CH-for-Te substitution in a suspended 2H-MoTe₂ monolayer; hybrid DFT (HSE06) (remark: such sites, shapes and spins missed their lab check); net magnetic moment from spin at q = +1 0.0 Bohr magnetons; net magnetic moment from spin at q = 0 1 Bohr magnetons; net magnetic moment from spin at q = -1 0.0 Bohr magnetons